Calculated properties

We ran GGA-PBE on magnesium iron oxide (MgFeO$_{2}$) [P4/mmm] and found that its formation enthalpy is -1.58 eV/atom.
We ran r2SCAN meta-GGA on scandium gallium nitride (Sc$_{5}$GaN$_{6}$) [C2/m] (remark: doubtful: it includes the strain energy of another functional's geometry) and found that its formation enthalpy is -1.84 eV/atom.
We ran GGA-PBE on Au$_{4}$Al$_{5}$Sn$_{3}$ intermetallic [P-42m] and found that its formation enthalpy is -0.28 eV/atom.
When lead hafnate [P4mm] is calculated with GGA-PBE, the formation enthalpy is -2.55 eV/atom.
When TiSiO4 [Pmma] is calculated with MACE-MPA-0 (machine-learned potential), the formation enthalpy is -3.03 eV/atom.
We ran SevenNet-0 (machine-learned potential) on Fe$_{3}$Ni$_{2}$ intermetallic [P4/mmm] and found that its formation enthalpy is -0.03 eV/atom.
When Ga2SbBr [P-6m2] is calculated with DFT-LDA (remark: doubtful: it includes the strain energy of another functional's geometry), the formation enthalpy is -0.15 eV/atom.
We ran GGA-PBEsol on silver gold telluride (AgAuTe) [Cmcm] and found that its formation enthalpy is 0.07 eV/atom.
We ran PET-OMat-S (machine-learned potential) on Li2PbGeS4 [C2/m] and found that its formation enthalpy is -0.65 eV/atom.
When As$_{2}$Ga$_{6}$P$_{3}$Sb [P3m1] is calculated with PW91, the formation enthalpy is -0.31 eV/atom.
When IrRuCo$_{2}$ intermetallic [P4/mmm] is calculated with GGA-PBE, the formation enthalpy is 0.09 eV/atom.
When Si3N4 (P31c) is measured, the formation enthalpy is -828.9 kJ/mol (α). We ran GGA-PBE on alpha-silicon nitride [P31c] and found that its formation enthalpy is -1.06 eV/atom.